| compound | case | method | remark | result |
|---|---|---|---|---|
| sinoite (Si2N2O) | As hopping between interstitial positions, path: the lowest for long-range travel along one line, charge -1 | HSE06 hybrid DFT | not checked against measurements | migration barrier 0.73 eV |
| amorphous In-Ga-Zn oxide (In:Ga:Zn = 1:2:1) | Ga atom (with a share of the trapped electrons; neighbours O at 1.90, 1.96 and 2.08 Å; nearest metal Zn at 2.38 Å; 4.02 Å from the defect) at an O vacancy holding one H (charge -1; as H on metal; the missing O was bonded to 1 In, 2 Ga and 1 Zn; nearest metals Zn at 1.8 Å, In at 2.2 Å, Ga at 2.4 Å, Ga at 3.1 Å and Zn at 3.4 Å) | HSE06 ΔSCF on r2SCAN geometries | not checked against measurements; a learned potential made the glass; it may ionize in a larger cell; metals trap two of the electrons, and in HSE06 such forms are almost never as stable as charge +1; without the cell's charged background, about 0.2 eV higher per unit of positive charge | core-level Ga 2p binding-energy shift (relative to its element's mean in the defect-free film) -0.65 eV |